First-principles data

DFT-r2SCAN gives Va_Ba^{0} in VBaS3 (Cc, No. 9) (under barium-rich conditions) an energy of formation of 6.23 eV.
DFT-r2SCAN predicts that v_N^{0} in RhTi3N (Cmcm, No. 63) (under nitrogen-rich conditions) has an energy of formation of 4.55 eV.
r2SCAN+rVV10 predicts that a neutral W vacancy in WTe2 (Pmn21) (site 2a at 0 0.59 0.49, W-rich) has an energy of formation of 2.12 eV.
DFT-r2SCAN gives v_Lu^{0} in β-Lu2Si2O7 (under lutetium-rich conditions) an energy of formation of 15.61 eV.
r2SCAN+U predicts that Va_W^{0} in WVO4 (Cmmm, No. 65) (under tungsten-rich conditions) has an energy of formation of 3.27 eV.
DFT-r2SCAN gives v_Sr^{0} in MgSr2BaSi2O8 (P-3m1, No. 164) (under strontium-rich conditions) an energy of formation of 9.62 eV.
DFT-r2SCAN predicts that v_Y^{0} in YGe3 (Cmcm, No. 63) (under yttrium-rich conditions) has an energy of formation of 4.28 eV.
DFT-r2SCAN predicts that v_Au^{0} in AuScSi (P-6m2, No. 187) (under gold-rich conditions) has an energy of formation of 2.01 eV.